## Pd2Ti [I4/mmm], uniaxial [100] strain of +1%
LAK results
remark: doubtful
E_strained − E_unstrained: -1.236 meV per atom

## YAlO3 (yttrium orthoaluminate) [R-3c], biaxial ε∥ = +1.2%, (0001) plane
PET-MAD-S 1.6 (machine-learned potential) results
E_strained − E_unstrained: 4.576 meV per atom
mean in-plane stress σ∥ (positive = tensile): 5.901 GPa

## Bi2GaInS2 [Cm], applied [001]–[010] shear of +3.38%
r2SCAN+D3(BJ) results
E_strained − E_unstrained: 1.912 meV per atom
shear stress: 0.634 GPa

## MgSnO3 (magnesium metastannate) [P21/m], biaxial ε∥ = +1.5%, (001) plane
rVV10 results
E_strained − E_unstrained: 2.497 meV per atom
mean in-plane stress σ∥ (positive = tensile): 1.845 GPa

## ZrGeO4 (zirconium germanate) [Cmmm], biaxially strained by -2.25% in the (010) plane, cell otherwise fixed
MACE-MPA-0 (machine-learned potential) results
E_strained − E_unstrained: 22.61 meV per atom
mean in-plane stress σ∥ (positive = tensile): -14.76 GPa

## AlB2N3 [I-4m2], biaxial ε∥ = +2.25%, (110) plane
PBEsol results
E_strained − E_unstrained: 12.58 meV per atom
mean in-plane stress σ∥ (positive = tensile): 12.07 GPa

## NbRe2Zr [P4/mmm], applied [100]–[001] shear of +2.25%
PET-OMAD-S (machine-learned potential) results
E_strained − E_unstrained: 1.922 meV per atom
shear stress: 1.675 GPa

## hcp Ag [P63/mmc], +2% biaxial strain in the (11-20) plane, other dimensions held
EAM (force field) results
E_strained − E_unstrained: 9.037 meV per atom
mean in-plane stress σ∥ (positive = tensile): 4.093 GPa

## Mg2SiO4 (magnesium orthosilicate) [Cmc21], biaxial ε∥ = -1.2%, (001) plane
r²SCAN results
E_strained − E_unstrained: 3.221 meV per atom
mean in-plane stress σ∥ (positive = tensile): -5.088 GPa

## Al5AsP4 [I-4m2], uniaxial [100] strain of -3.6%
GFN1-xTB (tight binding) results
E_strained − E_unstrained: 9.212 meV per atom
longitudinal stress in uniaxial tension (+) or compression (−): -3.919 GPa

## AgZn2InSe4 [I-42m], -3% biaxial strain in the (001) plane
PBEsol results
E_strained − E_unstrained: 8.486 meV per atom
mean in-plane stress σ∥ (positive = tensile): -1.877 GPa

## AlInN4Sc2 [R-3m], uniaxial [0001] strain of +2%
PBEsol results
E_strained − E_unstrained: 5.116 meV per atom
longitudinal stress in uniaxial tension (+) or compression (−): 7.701 GPa

## Cd3STe2 [Imm2], biaxially strained by -3% in the (001) plane, cell otherwise fixed
AM05 results
E_strained − E_unstrained: 18.91 meV per atom
mean in-plane stress σ∥ (positive = tensile): -3.517 GPa

## AlIn2N3 [P-3m1], biaxial ε∥ = -2.4%, (0001) plane
r²SCAN results
E_strained − E_unstrained: 21.19 meV per atom
mean in-plane stress σ∥ (positive = tensile): -12.86 GPa

## MgTe2Zn [I-42d], biaxial ε∥ = +0.5%, (110) plane
SG4 results
E_strained − E_unstrained: 0.287 meV per atom
mean in-plane stress σ∥ (positive = tensile): 0.340 GPa

## AgF6GaSn [P3], biaxial ε∥ = +1.5%, (0001) plane
PBEsol+D3(BJ) results
remark: doubtful: this method may have relaxed the cell to another structure than the given one
E_strained − E_unstrained: 1.675 meV per atom
mean in-plane stress σ∥ (positive = tensile): 1.340 GPa

## Al4As3P [Pmm2], uniaxially strained by -4.5% along [001], zero transverse strain
GFN1-xTB (tight binding) results
E_strained − E_unstrained: 13.22 meV per atom
longitudinal stress in uniaxial tension (+) or compression (−): -4.435 GPa

## CoTa2 [I4/mcm], biaxial ε∥ = -2%, (001) plane
EAM (force field) results
E_strained − E_unstrained: 9.512 meV per atom
mean in-plane stress σ∥ (positive = tensile): -4.779 GPa

## ZnAl2O4 spinel [Fd-3m], -1% biaxial strain in the (110) plane
rigid-ion Morse (force field) results
E_strained − E_unstrained: 2.309 meV per atom
mean in-plane stress σ∥ (positive = tensile): -3.967 GPa

## cubic spinel germanium nitride, uniaxial [001] strain of -1%
PET-OMAD-S (machine-learned potential) results
E_strained − E_unstrained: 0.821 meV per atom
longitudinal stress in uniaxial tension (+) or compression (−): -2.674 GPa

## Fr2WOCl5 [I4mm], +2% biaxial strain in the (001) plane
HSE06 results
E_strained − E_unstrained: 1.150 meV per atom
mean in-plane stress σ∥ (positive = tensile): 0.221 GPa

## wurtzite-derived N3PZn2, biaxial ε∥ = +2%, (010) plane
SevenNet-0+D3(BJ) (machine-learned potential) results
E_strained − E_unstrained: 7.823 meV per atom
mean in-plane stress σ∥ (positive = tensile): 5.877 GPa

## Y2Sc2Se3S [Pm], -1% biaxial strain in the (001) plane
PET-OMat-S (machine-learned potential) results
E_strained − E_unstrained: 1.751 meV per atom
mean in-plane stress σ∥ (positive = tensile): -1.261 GPa

## CuHfNiRh [Pmmm], biaxial ε∥ = +1.6%, (001) plane
WC results
remark: doubtful
E_strained − E_unstrained: 6.261 meV per atom